- rhombohedral barium titanate, Ag_Ti: r²SCAN Bader charge of the Ag atom (defect charge +1) 1.49 e, Bader charge of the Ag atom (defect charge 0) 1.37 e, Bader charge of the Ag atom (defect charge -1) 1.24 e, Bader charge of the Ag atom (defect charge -2) 1.03 e, Bader charge of the Ag atom (defect charge -3) 0.70 e
- ordered Mg0.25Zn0.75Se (space group No. 215), Ag_i, alloy with an ordered atomic arrangement: r²SCAN Bader charge of the Ag atom (defect charge +1) 0.18 e
- ordered Ga0.875Al0.125As (space group No. 216), Ag_Al, alloy with an ordered atomic arrangement: r²SCAN Bader charge of the Ag atom (defect charge -2) 0.04 e